{"formula": "zinc-blende InP", "case": "vacant indium site (Va_In), charge -1, spin 1, about C2v symmetry, nucleus: P with 3 In at 2.52 to 2.53 Å, 3.99 Å from the atom with the most spin, mean of 2 alike", "xc": "HSE06", "remark": "a lower, rearranged state exists; the ground state is unsure; the isotropic part lacks core polarization", "isotropic component of the phosphorus-31 hyperfine tensor [MHz]": 64.9, "³¹P anisotropic hyperfine coupling constant b (A∥ = a + 2b) [MHz]": 6.68}
{"formula": "zinc-blende GaP", "sg": "F-43m", "case": "vacancy of P, charge -2, spin 1/2, about C2 symmetry, nucleus: P with 4 Ga at 2.36 to 2.58 Å, 4.01 Å from the atom with the most spin, mean of 2 alike", "xc": "DD-PBE0 on HSE06 geometries", "remark": "this charge is never the stable one; rough, as it's sensitive to the k-mesh; the isotropic part lacks core polarization", "isotropic component of the phosphorus-31 hyperfine tensor [MHz]": 73.1, "³¹P anisotropic hyperfine coupling constant b (A∥ = a + 2b) [MHz]": 4.04}